Calculated properties

DFT-LDA gives CuSn4 (space group Ccce) (+2% biaxial strain in the (001) plane) a theoretical band gap of 0.00 eV.